First-principles data

| Crystal | Space group | Case | Functional | Result |
|---|---|---|---|---|
| Ba2P2Se6 | P21/c | temperature: 600 K | r²SCAN+rVV10 | frequency below which phonons contribute 50% of κL in 100 nm grains 26 cm^-1; frequency below which phonons contribute 90% of κL in 100 nm grains 71 cm^-1 |
| fluorite PaO2 | - | - | PBEsol+SOC | square root of the mean-square Fermi velocity 0.19 ×10⁶ m/s; Allen–Dynes logarithmically averaged phonon energy 34 meV; ħω̄_2 40 meV; λ⟨(ħω)²⟩ 560 meV²; phonon energy at which the cumulative electron-phonon coupling λ(ω) reaches half its total 42 meV; highest phonon energy ħω_max 64 meV |